We ran DFT (LDA) on TaW2MoS8 (space group P1) (remark: doubtful: it includes the strain energy of another functional's geometry) and found that its mixing energy relative to W$_{3}$MoS$_{8}$ and Ta$_{3}$MoS$_{8}$ in the Cm structure is -3.991 meV/atom.